crystal	symmetry	system	theory	remark	result	measured
Co<sub>2</sub>Ni<sub>6</sub>Pd<sub>3</sub>Pt	Pmm2, orthorhombic	-	EAM (force field)	-	volume 12 Å³ per atom	-
Cr<sub>4</sub>MgNiO<sub>8</sub>	F-43m, cubic	-	DFT-PBEsol	doubtful: a reported test of magnetic order or of stability may not show what is said of it	net moment 0.9 μB per atom	-
AuBi4	P4/nbm	on the lattice of PtBi4	DFT-PBEsol	-	density of states at the Fermi level 0.601 states/eV per atom	-
AgBP<sub>2</sub>S<sub>6</sub>	-	two-dimensional crystal	r2SCAN+rVV10	-	hole mass (harmonic mean over directions) 0.821 m_e	-
cotunnite hafnium(IV) oxide	Pnma, orthorhombic	P = 1.5 GPa	DFT-PBE	-	mean electron mass 0.93 electron masses	-
CuAu-ordered GaAs<sub>0.5</sub>P<sub>0.5</sub>	-	under biaxial strain of +3% in the (001) plane	GW (G0W0 from PBE)	-	calculated smallest direct gap 0.804 eV	GaAs0.5P0.5 (alloy, F-43m): smallest direct gap = 2.04 eV (polycrystal, 1e+17 carriers per cm³, 300 K, electroreflectance)
BiSbSe<sub>2</sub>Te	R3m, rhombohedral	-	DFT-PBE	-	hole mass (harmonic mean over directions) 0.125 m_e	-
CoCu	C2/m, monoclinic	-	PET-OMat-S (machine-learned potential)	-	volume 11 Å³ per atom	-